First-principles data

crystal & system & functional & remark & result \\
\hline
Si(111) with a monolayer of Br (one on each outermost Si atom) & etch step (*Si)3SiBr + HF(g) → (*Si)3SiF + HBr(g) (HF replacing Br), cell area 1.15 nm² & transition-state theory on HSE06-D3(BJ)//r²SCAN+rVV10 & r2SCAN+rVV10 missed its lab check on barriers; a higher saddle may lie on the way & log10 of the rate of crossing the barrier in s⁻¹ (from the gas at 1 Torr, per free site, 25 °C) -25.3; log10 of the rate of crossing the barrier in s⁻¹ (from the gas at 1 Torr, per free site, 250 °C) -13.3; log10 of the rate of crossing the barrier in s⁻¹ (from the gas at 1 Torr, per free site, 600 °C) -6.9; log10 of the rate constant of crossing the barrier in s⁻¹ (from the adsorbed state, 25 °C) -19.2; log10 of the rate constant of crossing the barrier in s⁻¹ (from the adsorbed state, 250 °C) -6.4 \\
SiO2(101) surface (α-cristobalite) bearing 4.9 OH/nm² as single silanols & reaction O-AlEt2* + H2O → O-AlEt(OH)* + C2H6 (co-reactant's ligand exchange; following O-H* + AlEt3 → O-AlEt2* + C2H6; the grafted Al is bonded to one O and one OH of the surface), 1.63 nm² supercell & transition-state theory on ωB97M-V//r²SCAN+rVV10 with a CCSD(T) cluster correction & r2SCAN+rVV10 missed its lab check on barriers & log10 of the rate of crossing the barrier in s⁻¹ (from the gas at 1 Torr, per free site, 200 °C) 1.8; log10 of the rate of crossing the barrier in s⁻¹ (from the gas at 1 Torr, per free site, 300 °C) 1.7; log10 of the rate of crossing the barrier in s⁻¹ (from the gas at 1 Torr, per free site, 400 °C) 1.7; log10 of the rate constant of crossing the barrier in s⁻¹ (from the adsorbed state, 100 °C) 1.0; log10 of the rate constant of crossing the barrier in s⁻¹ (from the adsorbed state, 200 °C) 3.3; log10 of the rate constant of crossing the barrier in s⁻¹ (from the adsorbed state, 300 °C) 4.8 \\